{"compound": "tetragonal MnPd14Ga", "space_group": "P4/mmm", "method": "v2-sregTM", "DOS within ~0.4 eV of E_F [states/eV per atom]": 1.167, "spin polarization P close to the Fermi level [%]": -1.81, "maximum spin magnetic moment on a single atom [μ_B]": 3.966}
{"compound": "tistarite (titanium(III) oxide)", "system": "copper incorporated on the titanium sublattice, 1 in 16", "method": "r2SCAN", "substitutional energy [eV]": 3.67}
{"compound": "monoclinic SnGe2SSe5", "space_group": "Cm", "method": "r²SCAN+D3(BJ)", "remark": "doubtful", "hole eff. mass (directional harmonic avg.) [mₑ]": 0.409}
{"compound": "orthorhombic YCuSnS3", "space_group": "Ama2", "method": "SOGGA11", "remark": "doubtful: it includes the strain energy of another functional's geometry", "E_f [eV/atom]": -1.01}
{"compound": "HfTiMoNi", "space_group": "F-43m", "system": "(110) surface, 4.4 Å film", "method": "HISS", "remark": "doubtful: it includes the strain energy of another functional's geometry", "γ_surf [J/m2]": 2.21}
{"compound": "orthorhombic Ta2Au", "space_group": "Fmmm", "method": "r2SCAN", "atomic volume [Å^3/atom]": 17.6}
{"compound": "monoclinic PtCdAg3", "space_group": "Cm", "method": "PET-OMat-S (machine-learned potential)", "compression modulus [GPa]": 104}
{"compound": "monoclinic Pd2Au3Sn2 (110)", "space_group": "C2/m", "system": "9.8 Å film", "method": "vdW-DF3-opt2", "DOS within ~0.2 eV of E_F [states/eV per atom]": 0.444}
{"compound": "tetragonal Y2Mn3NiSi4", "space_group": "P-4m2", "method": "PBEsol", "atomic volume [Å^3/atom]": 14.9}
{"compound": "hexagonal Al3N2As", "space_group": "P63mc", "method": "r2SCAN", "DOS within ~0.4 eV of E_F [states/eV per atom]": 0.084}
{"compound": "trigonal PdAg2F6", "space_group": "P-31m", "method": "PBEsol", "theoretical max. energy gap near E_F [eV]": 0.942, "theoretical electronic gap between occupied and empty levels [eV]": 0.942}
{"compound": "hexagonal TiCo3", "space_group": "P63/mmc", "method": "PBEsol+SOC", "DOS within ~0.4 eV of E_F [states/eV per atom]": 1.241, "maximum spin magnetic moment on a single atom [μ_B]": 1.060, "maximum on-site orbital magnetic moment (absolute value) [μ_B]": 0.060}